Relaxed structures from a DFT study of an ordered monolayer of the thiol C7H8S (R-SH → RS* + H*, R = benzyl, H* on a surface anion) on bare α-Al2O3(0001)

They can include metastable forms, forms that only their symmetry keeps from distorting, and reference structures, such as a clean host or a free molecule. Many lattices were held, and may come from another functional. Learned potentials proposed many of the starting structures, and made any amorphous part.

A slab (16 Al, 14 C, 16 H, 24 O and 2 S atoms), relaxed in rev-vdW-DF2 with the first 10 atoms held:
72
Lattice="2.6948 7.7793 0 -4.4914 1.5559 0 0 0 30" pbc="T T F"
Al -4.49 1.556 1
Al -0.897 4.668 1
O -1.574 0.59 1.137
O -3.192 2.625 1.137
O -0.621 3.009 1.137
O -2.472 5.258 1.137
O 0.401 5.737 1.137
O -1.519 7.677 1.137
Al -3.592 4.149 2.002
Al 0.001 7.261 2.002
Al -1.796 2.075 2.297
Al -2.692 6.743 2.3
O -0.221 1.618 3.3
O -2.194 3.66 3.288
O 0.614 4.046 3.288
O -1.11 6.298 3.301
O 1.402 6.791 3.303
O -0.276 8.715 3.322
Al -0.004 0.004 4.186
Al -0.895 4.663 4.178
Al -3.592 4.149 4.621
Al 0.005 7.271 4.657
O -2.258 5.132 5.439
O -3.399 2.53 5.511
O -0.605 3.214 5.496
O 0.259 5.639 5.495
O -1.551 7.908 5.522
O -1.384 0.486 5.582
Al -2.666 6.65 6.386
Al -1.827 2.137 6.467
Al -4.449 1.571 6.787
Al -0.844 4.677 6.801
O -2.012 3.589 7.625
O 0.692 4.298 7.642
O -1.278 6.258 7.564
O -2.928 1.14 7.66
O -0.308 1.624 7.748
O 1.574 6.841 7.971
Al -3.4 4.321 8.386
Al -0.157 7.312 8.372
H -0.819 1.504 8.584
H 2.03 6.461 8.782
S -0.919 7.221 10.448
S -3.577 3.939 10.555
H -0.692 4.17 10.985
H -2.658 1.608 11.08
H 1.003 4.763 11.064
H 1.195 8.037 11.314
C 0.32 3.953 11.356
C 0.151 8.362 11.457
C 0.32 3.749 12.843
H -4.094 2.312 12.938
H -1.718 3.053 12.885
C -0.224 8.271 12.909
H -2.127 5.959 13.132
H 0.875 6.44 13.212
C -3.708 1.472 13.524
C -0.826 3.26 13.479
C -3.037 5.591 13.615
C 0.253 7.205 13.681
C -3.985 1.397 14.89
C -0.85 3.071 14.861
C -3.063 5.41 14.998
C -0.027 7.126 15.043
H -1.76 2.697 15.335
H -0.102 0.618 15.353
C 0.277 3.374 15.625
H -2.172 5.64 15.584
H 0.372 6.29 15.623
C -0.795 8.119 15.654
H 0.261 3.231 16.709
H -1.013 8.067 16.724

A slab (16 Al, 14 C, 16 H, 24 O and 2 S atoms), relaxed in rev-vdW-DF2 with the first 10 atoms held:
72
Lattice="2.6948 7.7793 0 -4.4914 1.5559 0 0 0 30" pbc="T T F"
Al -4.49 1.556 1
Al -0.897 4.668 1
O -1.574 0.59 1.137
O -3.192 2.625 1.137
O -0.621 3.009 1.137
O -2.472 5.258 1.137
O 0.401 5.737 1.137
O -1.519 7.677 1.137
Al -3.592 4.149 2.002
Al 0.001 7.261 2.002
Al -1.797 2.074 2.3
Al 1.796 5.186 2.299
O -0.217 1.624 3.305
O -2.193 3.664 3.308
O 0.612 4.044 3.287
O -1.116 6.292 3.304
O 1.4 6.776 3.308
O -0.287 8.711 3.287
Al -4.484 1.556 4.181
Al -0.892 4.668 4.181
Al 0.896 2.585 4.639
Al -0.002 7.253 4.639
O -1.424 0.507 5.491
O -3.39 2.487 5.51
O -0.607 3.245 5.517
O -2.323 5.175 5.49
O 0.203 5.599 5.51
O -1.506 7.913 5.518
Al -1.779 2.111 6.436
Al -2.677 6.779 6.436
Al -0.99 4.67 6.782
Al 2.602 7.782 6.784
O -0.459 1.533 7.637
O -2.132 3.537 7.578
O -1.357 6.2 7.635
O 1.46 6.648 7.582
O -3.071 1.073 7.883
O 0.522 4.184 7.885
Al -3.635 3.989 8.351
Al -0.045 7.101 8.355
H -2.993 1.644 8.707
H 0.596 4.756 8.707
S -3.159 3.358 10.416
S 0.411 6.488 10.431
H -0.965 1.146 10.879
H -1.894 5.906 10.903
C -0.252 1.84 11.349
H -0.668 2.856 11.251
H -1.559 7.612 11.297
C -1.171 6.589 11.38
H 0.188 4.447 12.514
C -0.093 1.502 12.809
C -0.993 6.235 12.832
H -2.116 0.751 12.929
H -2.543 3.742 13.037
C -0.312 5.085 13.25
C -1.199 0.965 13.484
C -3.42 3.323 13.537
H -2.103 7.964 13.491
C -1.578 7.058 13.801
C -0.237 4.76 14.604
C -1.148 0.715 14.855
C -3.365 3.068 14.909
H 0.298 3.862 14.912
C -1.508 6.733 15.156
H 0.671 8.075 15.353
H -2.443 3.279 15.452
C 0.016 0.99 15.573
C -0.837 5.58 15.561
H -1.982 7.39 15.89
H 0.063 0.788 16.647
H -0.773 5.319 16.622

A slab (16 Al, 14 C, 16 H, 24 O and 2 S atoms), relaxed in rev-vdW-DF2 with the first 10 atoms held:
72
Lattice="2.6948 7.7793 0 -4.4914 1.5559 0 0 0 30" pbc="T T F"
Al -4.49 1.556 1
Al -0.897 4.668 1
O -1.574 0.59 1.137
O -3.192 2.625 1.137
O -0.621 3.009 1.137
O -2.472 5.258 1.137
O 0.401 5.737 1.137
O -1.519 7.677 1.137
Al -3.592 4.149 2.002
Al 0.001 7.261 2.002
Al -1.796 2.074 2.296
Al -2.693 6.741 2.299
O -0.217 1.626 3.296
O -2.191 3.661 3.311
O 0.611 4.039 3.299
O -1.112 6.285 3.296
O 1.398 6.781 3.302
O -0.277 8.717 3.295
Al -4.485 1.561 4.177
Al -0.899 4.668 4.184
Al 0.887 2.595 4.638
Al 0.019 7.25 4.641
O -1.377 0.503 5.51
O -3.419 2.528 5.518
O -2.301 5.151 5.495
O 0.223 5.583 5.503
O -1.515 7.888 5.454
O -0.606 3.201 5.565
Al -1.867 2.079 6.449
Al -2.642 6.761 6.421
Al -0.937 4.657 6.786
Al -1.802 9.269 6.782
O -2.953 1.089 7.62
O -2.04 3.521 7.63
O -1.304 6.19 7.635
O 1.505 6.629 7.596
O 0.607 4.171 7.844
O -0.361 1.494 7.864
Al -0.035 7.24 8.269
Al -3.429 4.047 8.507
H -0.948 1.268 8.634
H 0.797 4.81 8.577
S 0.503 7.195 10.416
S -3.127 4.023 10.668
H -1.307 8.757 10.82
H -0.352 4.15 11.025
H -1.822 7.066 11.044
H -0.996 2.497 11.252
C -1.018 7.792 11.258
C -0.145 3.159 11.464
C -0.838 7.947 12.745
H -0.173 0.45 12.802
H -2.416 5.584 12.882
C 0.043 3.284 12.956
H 0.33 6.148 13.03
H -1.945 2.549 13.376
C -1.423 9.043 13.391
C 1.225 3.777 13.522
C -0.149 7.003 13.515
C -1.019 2.943 13.802
C -4.025 1.41 14.776
C 1.339 3.932 14.903
C -0.048 7.151 14.898
C -0.91 3.109 15.184
H 0.001 0.718 15.254
H -2.218 5.867 15.32
H 0.507 6.409 15.474
C -0.642 8.243 15.533
C 0.271 3.602 15.739
H -1.757 2.847 15.82
H -0.562 8.356 16.619
H 0.362 3.73 16.821

A slab (24 Al, 14 C, 16 H, 36 O and 2 S atoms), relaxed in rev-vdW-DF2 with the first 15 atoms held:
92
Lattice="1.7966 12.4468 0 -4.4914 1.5559 0 0 0 30" pbc="T T F"
Al -4.49 1.556 1
Al -0.897 4.668 1
Al -1.796 9.335 1
O -1.574 0.59 1.137
O -3.192 2.625 1.137
O -0.621 3.009 1.137
O -2.472 5.258 1.137
O 0.401 5.737 1.137
O -1.519 7.677 1.137
O 1.121 8.369 1.137
O -0.498 10.404 1.137
O -2.417 12.344 1.137
Al -3.592 4.149 2.002
Al 0.001 7.261 2.002
Al -0.897 11.929 2.002
Al -1.795 2.073 2.303
Al -2.694 6.745 2.297
Al 0.898 9.852 2.301
O -0.212 1.619 3.306
O -2.195 3.669 3.309
O -3.871 5.605 3.304
O -1.117 6.288 3.287
O -3.098 8.333 3.297
O -0.29 8.713 3.291
O -2.013 10.962 3.299
O 0.507 11.444 3.304
O -1.18 13.377 3.298
Al -0.896 4.684 4.184
Al -1.804 9.336 4.187
Al -2.688 13.993 4.182
Al -3.578 4.148 4.638
Al -0.004 7.278 4.632
Al -0.903 11.907 4.641
O -1.411 0.492 5.498
O -3.371 2.489 5.52
O -0.615 3.236 5.475
O -2.279 5.168 5.522
O 0.164 5.647 5.522
O -1.537 7.859 5.486
O -3.178 9.818 5.483
O -0.673 10.276 5.496
O -2.394 12.562 5.556
Al -1.747 2.115 6.402
Al -2.764 6.767 6.409
Al 0.896 9.817 6.514
Al -0.901 4.625 6.815
Al -1.783 9.291 6.776
Al 1.738 12.445 6.772
O -0.433 1.526 7.627
O -2.094 3.532 7.647
O -3.823 5.766 7.639
O -2.921 8.18 7.628
O -0.269 8.864 7.652
O -2.205 10.818 7.68
O 0.655 11.328 7.66
O -1.22 6.205 7.849
O -3.018 1.057 7.891
Al -3.666 4.128 8.264
Al -0.895 11.746 8.257
Al 0.178 7.343 8.375
H -1.919 6.134 8.538
H -2.734 1.705 8.58
H -1.86 8.739 9.844
H -0.081 10.199 9.794
H 0.832 12.533 10.127
C -0.66 10.955 10.349
S -3.8 3.946 10.496
H -1.464 4.659 10.572
H -2.608 6.065 10.594
S 0.342 7.342 10.627
C -0.122 12.241 10.584
C -2.337 9.133 10.75
C -2.399 5.059 11.001
C -1.855 10.538 10.984
C -0.781 13.125 11.444
H -2.181 1.68 11.606
H -1.994 8.501 11.587
C -2.474 11.426 11.866
C -1.942 12.701 12.092
H 1.098 9.559 12.369
C -2.297 5.138 12.498
H -3.372 7.006 12.643
H -1.196 3.29 12.679
H -2.449 13.386 12.778
C -1.665 4.117 13.221
C -2.84 6.225 13.195
C -1.585 4.175 14.612
C -2.74 6.297 14.586
H -3.171 7.15 15.115
H -1.073 3.38 15.158
C -2.117 5.27 15.299
H -2.043 5.323 16.388

A slab (24 Al, 14 C, 16 H, 36 O and 2 S atoms), relaxed in rev-vdW-DF2 with the first 15 atoms held:
92
Lattice="1.7966 12.4468 0 -4.4914 1.5559 0 0 0 30" pbc="T T F"
Al -4.49 1.556 1
Al -0.897 4.668 1
Al -1.796 9.335 1
O -1.574 0.59 1.137
O -3.192 2.625 1.137
O -0.621 3.009 1.137
O -2.472 5.258 1.137
O 0.401 5.737 1.137
O -1.519 7.677 1.137
O 1.121 8.369 1.137
O -0.498 10.404 1.137
O -2.417 12.344 1.137
Al -3.592 4.149 2.002
Al 0.001 7.261 2.002
Al -0.897 11.929 2.002
Al -1.795 2.078 2.298
Al -2.696 6.743 2.307
Al 0.899 9.851 2.297
O -0.216 1.626 3.299
O -2.196 3.675 3.297
O -3.878 5.601 3.306
O -1.123 6.294 3.309
O -3.093 8.338 3.303
O -0.284 8.71 3.3
O -2.011 10.952 3.298
O 0.505 11.442 3.293
O -1.176 13.382 3.288
Al -4.48 1.56 4.174
Al -0.904 4.671 4.191
Al -1.795 9.325 4.187
Al -3.599 4.168 4.648
Al -0.889 11.915 4.611
Al -0.012 7.256 4.653
O -3.368 2.532 5.505
O -0.658 3.229 5.509
O 0.225 5.626 5.497
O -1.519 7.906 5.544
O -3.202 9.845 5.507
O -0.685 10.286 5.509
O -2.395 12.572 5.476
O 0.413 12.92 5.468
O -2.298 5.138 5.552
Al -1.8 2.027 6.405
Al 0.938 9.901 6.402
Al -2.7 6.743 6.57
Al -0.002 0.028 6.79
Al -0.878 4.716 6.77
Al -1.866 9.344 6.783
O -0.429 1.575 7.624
O 0.635 11.325 7.61
O -2.972 1.164 7.663
O 0.593 4.229 7.676
O -1.289 6.207 7.685
O -2.954 8.246 7.693
O -0.286 8.867 7.745
O -2.185 10.892 7.686
O -2.074 3.599 7.815
Al -0.895 11.974 8.121
Al -3.733 4.194 8.344
Al 0.001 7.125 8.382
H -0.106 9.458 8.51
H -1.663 3.157 8.598
H 0.638 10.141 9.888
H 0.668 12.63 9.867
H -2.08 8.357 10.191
C -0.167 10.688 10.393
C -0.161 12.1 10.358
S -4.053 4.025 10.536
H -2.03 5.39 10.583
S 0.109 7.458 10.606
H -3.497 6.365 10.884
C -1.339 8.498 10.995
H -2.854 1.476 11.132
C -2.986 5.423 11.131
C -1.118 9.984 11.139
C -1.065 12.829 11.153
H -1.791 8.094 11.912
C -1.962 10.732 11.978
C -1.933 12.131 11.99
H -1.705 3.434 12.497
C -2.738 5.33 12.611
H -2.67 10.202 12.62
H -2.61 12.682 12.649
H 0.762 5.641 13.047
C -2.061 4.23 13.159
C -3.167 6.355 13.464
C -1.822 4.157 14.53
C -2.914 6.291 14.837
H -1.279 3.303 14.941
C -2.244 5.191 15.374
H -3.264 7.094 15.489
H -2.05 5.135 16.447

A slab (24 Al, 14 C, 16 H, 36 O and 2 S atoms), relaxed in rev-vdW-DF2 with the first 15 atoms held:
92
Lattice="2.6948 7.7793 0 -5.3896 6.2234 0 0 0 30" pbc="T T F"
Al -0.897 4.668 1
Al -5.389 6.224 1
Al -1.796 9.335 1
O -0.621 3.009 1.137
O -2.472 5.258 1.137
O 0.401 5.737 1.137
O -4.091 7.293 1.137
O -1.519 7.677 1.137
O 1.121 8.369 1.137
O -3.37 9.925 1.137
O -0.498 10.404 1.137
O -2.417 12.344 1.137
Al 0.899 2.594 2.002
Al -3.592 4.149 2.002
Al 0.001 7.261 2.002
Al -2.696 6.745 2.299
Al 0.899 9.852 2.302
Al -3.589 11.41 2.302
O -0.216 1.624 3.294
O -2.195 3.671 3.301
O 0.615 4.048 3.301
O -3.868 5.602 3.304
O -1.118 6.289 3.299
O 1.398 6.777 3.295
O -3.09 8.339 3.298
O -0.284 8.713 3.301
O -2.01 10.956 3.3
Al -0.901 4.67 4.164
Al -1.798 9.337 4.199
Al -2.692 13.998 4.186
Al 0.904 2.607 4.629
Al 0.006 7.257 4.632
Al -0.902 11.928 4.647
O -0.646 3.216 5.499
O -2.273 5.15 5.544
O 0.214 5.636 5.517
O -4.281 7.199 5.489
O -1.511 7.877 5.509
O 1.321 8.255 5.48
O -3.179 9.824 5.51
O -0.663 10.298 5.514
O -2.412 12.56 5.502
Al -2.731 6.777 6.435
Al 0.901 9.785 6.419
Al -3.571 11.42 6.527
Al -0.852 4.664 6.721
Al -5.37 6.236 6.8
Al -1.767 9.334 6.818
O -3.815 5.808 7.645
O -0.388 1.591 7.673
O 0.601 4.233 7.664
O -1.227 6.226 7.741
O 1.59 6.691 7.665
O -2.901 8.207 7.668
O -0.228 8.912 7.673
O -2.185 10.857 7.695
O -2.072 3.614 7.751
Al -4.442 8.828 8.135
Al -1.063 11.998 8.347
Al 0.15 7.356 8.371
H -1.659 3.162 8.52
H -1.736 6.043 8.566
H 1.766 5.572 9.725
H -3.127 9.567 9.714
H -3.697 7.169 10.229
C -4.012 9.322 10.324
H -1.413 9.891 10.443
S -3.381 4.44 10.53
S -0.058 6.943 10.572
C 1.188 5.576 10.658
C -4.266 7.985 10.688
C 0.71 4.181 10.952
H 0.17 10.047 11.171
C -0.836 10.497 11.156
H 1.889 5.863 11.46
C 0.169 1.488 11.668
H -0.047 0.455 11.945
C -0.234 3.88 11.934
C -0.485 2.551 12.297
H -1.834 8.284 12.316
H -0.76 4.696 12.437
C -1.455 10.401 12.533
C -1.927 9.154 12.972
H -1.206 2.343 13.094
H -3.898 4.698 13.068
C -1.564 11.499 13.396
C -2.511 9.014 14.23
H -2.886 8.037 14.545
C -2.146 11.358 14.66
C -2.629 10.118 15.078
H -2.226 12.228 15.317
H -3.094 10.012 16.06

A slab (24 Al, 14 C, 16 H, 36 O and 2 S atoms), relaxed in rev-vdW-DF2 with the first 15 atoms held:
92
Lattice="1.7966 12.4468 0 -4.4914 1.5559 0 0 0 30" pbc="T T F"
Al -4.49 1.556 1
Al -0.897 4.668 1
Al -1.796 9.335 1
O -1.574 0.59 1.137
O -3.192 2.625 1.137
O -0.621 3.009 1.137
O -2.472 5.258 1.137
O 0.401 5.737 1.137
O -1.519 7.677 1.137
O 1.121 8.369 1.137
O -0.498 10.404 1.137
O -2.417 12.344 1.137
Al -3.592 4.149 2.002
Al 0.001 7.261 2.002
Al -0.897 11.929 2.002
Al -1.802 2.071 2.303
Al -2.695 6.735 2.297
Al 0.909 9.867 2.304
O -0.221 1.638 3.293
O -2.206 3.669 3.287
O -3.882 5.632 3.32
O -1.088 6.28 3.3
O -3.047 8.336 3.324
O -0.263 8.696 3.309
O -2.031 10.938 3.312
O 0.487 11.454 3.294
O -1.198 13.385 3.298
Al -0.021 0.011 4.201
Al -0.936 4.636 4.207
Al -1.744 9.35 4.225
Al 0.035 7.245 4.516
Al -3.611 4.151 4.649
Al -0.904 11.964 4.672
O -1.385 0.542 5.498
O -3.414 2.542 5.516
O -0.624 3.245 5.517
O -2.264 5.147 5.458
O -0.696 10.301 5.485
O -2.451 12.564 5.488
O 0.28 5.752 5.62
O -1.418 7.83 5.583
O -3.233 9.726 5.649
Al -1.867 2.104 6.496
Al -2.662 6.623 6.507
Al 0.927 9.954 6.635
Al -4.483 1.552 6.809
Al -0.89 4.607 6.891
Al -1.712 9.48 6.869
Al -0.013 7.286 7.092
O -2.951 1.131 7.641
O -3.82 5.77 7.644
O -2.07 3.553 7.677
O -1.263 6.208 7.65
O -2.9 8.267 7.734
O -0.235 8.915 7.656
O -2.15 10.957 7.705
O 0.617 11.426 7.654
O -0.354 1.576 7.801
Al -0.896 11.993 8.388
Al -3.47 4.257 8.461
H -0.878 1.382 8.624
H -2.73 8.038 8.683
H -0.296 8.186 9.914
H 0.763 10.215 10.227
H -2.109 6.529 10.406
S -3.886 4.455 10.608
C -1.075 8.42 10.641
S -0.526 12.283 10.556
H -4.009 2.05 10.94
H -2.303 2.632 10.9
C -2.096 7.502 10.907
C 0.106 10.606 11.019
C -3.314 2.826 11.289
C -1.006 9.64 11.323
C -3.064 7.796 11.873
H 0.739 10.776 11.906
H 0.633 5.52 12.081
C -1.97 9.915 12.303
C -2.99 9.002 12.575
C -3.289 2.877 12.788
H -1.924 10.864 12.846
H -1.355 3.832 12.873
H -0.738 0.402 13.021
H 0.751 7.68 13.335
C -4.354 2.362 13.539
C -2.193 3.438 13.457
C -2.154 3.47 14.85
C -4.315 2.388 14.935
H -1.282 3.889 15.358
H -0.664 0.434 15.507
C -3.213 2.94 15.592
H -3.178 2.957 16.684

A slab (16 Al, 7 C, 8 H, 24 O and 1 S atoms), relaxed in rev-vdW-DF2 with the first 10 atoms held:
56
Lattice="2.6948 7.7793 0 -4.4914 1.5559 0 0 0 30" pbc="T T F"
Al -4.49 1.556 1
Al -0.897 4.668 1
O -1.574 0.59 1.137
O -3.192 2.625 1.137
O -0.621 3.009 1.137
O -2.472 5.258 1.137
O 0.401 5.737 1.137
O -1.519 7.677 1.137
Al -3.592 4.149 2.002
Al 0.001 7.261 2.002
Al -1.796 2.074 2.302
Al 1.797 5.187 2.303
O -0.213 1.617 3.3
O -2.192 3.668 3.301
O 0.615 4.044 3.289
O -1.119 6.294 3.3
O 1.4 6.78 3.301
O -0.285 8.711 3.3
Al -0.889 4.675 4.189
Al -1.796 9.329 4.185
Al -3.583 4.149 4.624
Al -0.012 7.251 4.646
O -1.407 0.497 5.498
O -3.378 2.5 5.52
O -0.619 3.22 5.481
O -2.299 5.148 5.511
O 0.211 5.625 5.493
O -1.515 7.902 5.543
Al -1.759 2.095 6.405
Al 1.776 5.192 6.531
Al -0.927 4.675 6.786
Al 2.629 7.767 6.782
O -0.398 1.524 7.669
O -2.06 3.498 7.666
O 0.585 4.249 7.658
O -1.327 6.181 7.687
O 1.524 6.68 7.671
O -2.983 1.059 7.784
Al 0.889 2.617 8.064
Al -0.018 7.077 8.367
H -2.751 1.654 8.531
H -0.269 2.793 9.91
H 1.129 4.857 10.014
C 0.746 2.753 10.344
C -3.019 5.501 10.503
S 0.283 7.285 10.601
H -3.904 2.204 10.875
C -3.329 3.128 10.987
C -1.89 5.549 11.33
H -1.969 7.676 11.45
C -1.229 6.874 11.591
C -2.194 3.167 11.794
C -1.499 4.369 11.979
H -1.852 2.254 12.287
H -0.628 4.389 12.642
H -0.871 6.911 12.631

A slab (16 Al, 7 C, 8 H, 24 O and 1 S atoms), relaxed in rev-vdW-DF2 with the first 10 atoms held:
56
Lattice="2.6948 7.7793 0 -4.4914 1.5559 0 0 0 30" pbc="T T F"
Al -4.49 1.556 1
Al -0.897 4.668 1
O -1.574 0.59 1.137
O -3.192 2.625 1.137
O -0.621 3.009 1.137
O -2.472 5.258 1.137
O 0.401 5.737 1.137
O -1.519 7.677 1.137
Al -3.592 4.149 2.002
Al 0.001 7.261 2.002
Al -1.796 2.074 2.302
Al 1.797 5.187 2.302
O -0.213 1.617 3.303
O -2.192 3.666 3.302
O 0.614 4.043 3.288
O -1.12 6.295 3.299
O 1.399 6.78 3.302
O -0.283 8.713 3.3
Al -0.89 4.677 4.185
Al -1.796 9.326 4.187
Al -3.584 4.148 4.624
Al -0.011 7.253 4.647
O -1.407 0.502 5.502
O -3.382 2.499 5.525
O -0.619 3.224 5.483
O -2.302 5.15 5.503
O 0.211 5.621 5.488
O -1.513 7.907 5.538
Al -1.761 2.102 6.397
Al 1.777 5.191 6.52
Al -0.935 4.674 6.782
Al 2.633 7.775 6.789
O -0.412 1.535 7.684
O -2.089 3.503 7.654
O 0.574 4.257 7.674
O -1.325 6.189 7.662
O 1.53 6.674 7.654
O -2.993 1.042 7.814
Al 0.866 2.628 8.107
Al -0.001 7.058 8.368
H -2.685 1.674 8.499
H -2.014 5.025 9.774
H -2.492 7.293 9.852
H -2.685 2.642 10.191
C -2.922 4.793 10.344
C -3.301 3.459 10.583
S 0.089 7.01 10.62
C 1.38 5.711 10.756
C 0.884 4.304 10.972
C 0.113 1.613 11.428
H -0.197 0.581 11.593
H 2.028 5.989 11.604
C -0.161 3.993 11.842
C -0.545 2.663 12.063
H -0.697 4.806 12.338
H -1.379 2.447 12.735

A slab (16 Al, 7 C, 8 H, 24 O and 1 S atoms), relaxed in rev-vdW-DF2 with the first 10 atoms held:
56
Lattice="2.6948 7.7793 0 -4.4914 1.5559 0 0 0 30" pbc="T T F"
Al -4.49 1.556 1
Al -0.897 4.668 1
O -1.574 0.59 1.137
O -3.192 2.625 1.137
O -0.621 3.009 1.137
O -2.472 5.258 1.137
O 0.401 5.737 1.137
O -1.519 7.677 1.137
Al -3.592 4.149 2.002
Al 0.001 7.261 2.002
Al -1.795 2.074 2.302
Al 1.796 5.187 2.302
O -0.213 1.616 3.305
O -2.193 3.665 3.298
O 0.613 4.042 3.287
O -1.12 6.296 3.298
O 1.401 6.782 3.302
O -0.283 8.712 3.303
Al -0.892 4.675 4.182
Al -1.795 9.328 4.19
Al -3.585 4.145 4.625
Al -0.01 7.256 4.645
O -1.408 0.499 5.512
O -3.377 2.501 5.531
O -0.622 3.219 5.485
O -2.298 5.144 5.495
O 0.217 5.624 5.481
O -1.515 7.91 5.539
Al -1.758 2.098 6.422
Al 1.779 5.193 6.508
Al -0.928 4.669 6.773
Al 2.634 7.775 6.792
O 0.593 4.259 7.647
O -1.327 6.185 7.633
O -0.389 1.537 7.686
O -2.062 3.507 7.683
O 1.534 6.682 7.684
O -2.977 1.05 7.804
Al 0.893 2.635 8.101
Al -0.022 7.048 8.358
H -2.773 1.651 8.553
H -2.514 6.907 9.668
H 0.124 3.799 9.918
H -0.578 1.429 10.376
C 0.816 3.096 10.408
C -2.073 6.604 10.625
S -0.262 6.944 10.593
C 0.372 1.805 10.766
C -2.469 5.182 10.938
H -2.508 7.259 11.398
C -3.366 2.581 11.643
C -1.748 4.388 11.833
H -3.691 1.574 11.903
C -2.194 3.112 12.187
H -0.821 4.782 12.258
H -1.611 2.517 12.894

A slab (16 Al, 7 C, 8 H, 24 O and 1 S atoms), relaxed in rev-vdW-DF2 with the first 10 atoms held:
56
Lattice="2.6948 7.7793 0 -4.4914 1.5559 0 0 0 30" pbc="T T F"
Al -4.49 1.556 1
Al -0.897 4.668 1
O -1.574 0.59 1.137
O -3.192 2.625 1.137
O -0.621 3.009 1.137
O -2.472 5.258 1.137
O 0.401 5.737 1.137
O -1.519 7.677 1.137
Al -3.592 4.149 2.002
Al 0.001 7.261 2.002
Al -1.796 2.074 2.302
Al 1.796 5.186 2.302
O -0.215 1.615 3.301
O -2.195 3.666 3.297
O 0.615 4.047 3.285
O -1.117 6.298 3.3
O 1.402 6.779 3.307
O -0.285 8.709 3.301
Al -0.891 4.676 4.184
Al -1.795 9.328 4.187
Al -3.58 4.146 4.629
Al -0.016 7.253 4.644
O -1.42 0.497 5.512
O -3.383 2.485 5.515
O -0.618 3.227 5.458
O -2.292 5.154 5.488
O 0.209 5.63 5.502
O -1.512 7.899 5.565
Al -1.743 2.122 6.393
Al 1.759 5.164 6.519
Al -0.94 4.646 6.785
Al 2.63 7.792 6.786
O -2.109 3.502 7.609
O -0.421 1.544 7.662
O 0.576 4.222 7.658
O -1.348 6.166 7.685
O 1.536 6.674 7.676
O -3.032 1.058 7.893
Al 0.873 2.605 8.244
Al -0.025 7.087 8.237
H -2.746 1.722 8.564
H 0.665 5.36 9.737
H -1.103 3.864 9.784
H 1.568 7.679 10.141
C 0.091 6.087 10.332
S -3.398 3.985 10.518
C 0.599 7.382 10.565
C -1.591 4.249 10.686
C -1.114 5.656 10.937
C -0.088 8.259 11.42
H -1.252 3.617 11.524
H -2.406 1.489 11.591
C -1.758 6.535 11.808
C -1.25 7.819 12.048
H -2.686 6.214 12.29
H -1.782 8.491 12.727
